{"compound": "amorphous 2:3:1 indium-gallium-zinc oxide", "system": "O atom (bonded to 3 In and 1 Zn; 3.52 Å from the defect) at an O vacancy (charge +2; the missing O was bonded to 1 In, 1 Ga and 1 Zn; nearest metals Zn at 2.3 Å, In at 2.4 Å, Ga at 2.6 Å, In at 3.0 Å and In at 3.2 Å)", "method": "LAK on r2SCAN geometries", "remark": "such values missed their lab check; a learned potential made the glass; includes a lasting rearrangement of the glass; the sign means little, as η is near 1", "C_Q(¹⁷O) [MHz]": -1.54}
{"compound": "hydroxylated (101) face of α-cristobalite SiO2 with 4.9 OH nm⁻² present as single silanols", "system": "band of the O-H stretch of weakly hydrogen-bonded OH bonded to Si (the higher in wavenumber of 2 such; 2 modes per cell) at the reacting site before the step O-SiMe3* + AlCl3 → O-AlCl2* + SiMe3Cl (earlier: SiMe3(NMe2) binds at O-H and loses NMe2 as HNMe2), in-plane cell area of 1.6 nm²", "method": "PBEsol", "remark": "not checked against measurements", "out-of-plane IR intensity per cell [km/mol]": 0.5}
{"compound": "adsorbed AlCl2I on Al-terminated Ni2Al3(10-11)", "method": "rev-vdW-DF2", "remark": "this method missed its lab check on binding energies", "harmonic-oscillator adsorption free energy at 10 Pa, 200 °C [eV]": -1.39, "harmonic-oscillator adsorption free energy at 10 Pa, 300 °C [eV]": -1.13, "harmonic-oscillator adsorption free energy at 10 Pa, 400 °C [eV]": -0.87}
{"compound": "dissociation of adsorbed Si2H6 into 2 adsorbed SiH3 on Ru(10-15) at an O precoverage of 8.9 nm⁻²", "system": "in-plane cell area 1.35 nm²", "method": "r2SCAN+rVV10//rev-vdW-DF2", "remark": "the same calculation in rev-vdW-DF2 missed its lab check on clean surfaces' barriers; it may split as it lands; the layer rearranges into a higher form than its reference, and a lower one may exist; the search may have missed a lower arrangement of the layer", "activation energy from the adsorbed reactant [eV]": 0.51}
{"compound": "orthorhombic antipolar Hf0.5Zr0.5O2 (space group No. 61, Pbca) containing lutetium on 6.25% of its cation sites and charge-balancing oxygen vacancies on 1.56% of its O sites", "system": "film constrained in plane to the (111) net of the polar phase, biaxially strained by -2%, own lowest-energy orientation, alloy modeled by one Hf15Zr15Lu2O63 SQS", "method": "LDA", "remark": "not checked against measurements", "energy above the polar Pca2_1 film [meV per formula unit]": -13.8}
{"compound": "4H-SiC", "system": "substitutional Mg on the Si site paired with an interstitial F atom (Mg_Si–F_i), Si(k) site, total magnetization 2 μ_B (q = +1) and 1 μ_B (q = 0)", "method": "DD-r2SCAN", "remark": "the spin is unsure", "generalized coordinate change ΔQ, charge states +1/0 [amu^½ Å]": 2.13, "peak atomic displacement for the +1/0 charge-state pair [Å]": 0.43}
{"compound": "amorphous ternary oxide containing gallium and zinc in a mole ratio of 2 to 1", "system": "O atom (bonded to 2 Ga and 1 Zn at 1.84 to 2.14 Å), defect-free quenched configuration #5", "method": "r²SCAN", "remark": "such values missed their lab check; a learned potential made the glass", "C_Q(¹⁷O) [MHz]": 4.46, "EFG asymmetry parameter η": 0.18}
{"compound": "gas-phase oxidative addition Rh(EtCp)(CO) + CH3CH2I → Rh(C2H5)(EtCp)I(CO)", "method": "ωB97X-D3(BJ)", "entropy of activation at 298 K with respect to the free reactants (singlet channel, 1 bar standard state) [J/(mol K)]": -184.4, "ZPE(TS) − ΣZPE(isolated reactants) for the singlet path [kJ/mol]": 1.3}
{"compound": "aqueous conversion of [Ag(C3H3O4)(H2O)2] (distorted T-shaped, singlet, ligand bound by 1 carboxyl O, protonated at carboxyl O) to [Ag(C3H3O4)(H2O)] (linear, singlet, ligand bound by 1 carboxyl O, protonated at carboxyl O)", "system": "balanced by liquid water; ligand, in any protonation state: malonate", "method": "LC-ωPBE-D3(BJ)/SMD//B3LYP-D4 with no outer waters", "remark": "not checked against measurements", "standard ΔG at 25 °C [kJ/mol]": -4.7}
{"compound": "the reaction Al(N(CH3)2)3* → Al(N(CH3)2)2* + N(CH3)2* on Al-terminated RuAl(100) precovered with 16.1 O per nm²", "system": "1.61 nm² cell", "method": "harmonic transition-state theory on optB88-vdW//rev-vdW-DF2", "remark": "the same calculation in rev-vdW-DF2 missed its lab check on clean surfaces' barriers; the surface itself rearranges; the layer rearranges into a lower form than its reference; counts from the reactant's rearranged layer; the top may be too high, as its layer is in a higher form than the reactant's; may include a further rebuilding of the surface; only an estimate, as no saddle converged; may be too fast, as any rise to the separated fragments isn't counted", "log10 k_fwd (s⁻¹) at 200 °C": -5.4, "log10 k_fwd (s⁻¹) at 300 °C": -2.0, "log10 k_fwd (s⁻¹) at 400 °C": 0.3}
{"compound": "Rh(111) clean surface", "system": "reaction CCTBA → CO* + C11H10Co2O5* (dissociative adsorption), A = 0.99 nm² per surface cell", "method": "rev-vdW-DF2//r2SCAN+rVV10", "remark": "not checked against measurements; its electronic state is in doubt; other bonds change too; r2SCAN+rVV10's magnetism here may be an artefact", "ΔE_rxn from the separated reactants to the product [eV]": -5.94}
{"compound": "the aqueous reaction HF + TiF3(OSi(OH)3) → Si(OH)4 + TiF4", "system": "undissociated molecules at 1 mol/L in pure water, no explicit solvent", "method": "ωB97M-V/C-PCM//B3LYP-D4", "remark": "checked against only a few measurements", "Gibbs free energy of reaction at 25 °C [kJ/mol]": -19.6}